Q: What does GAM give for LiPbBr₃ in P2₁/m (remark: doubtful: it includes the strain energy of another functional's geometry)?
A: The ΔH_f is -1.22 eV atom⁻¹.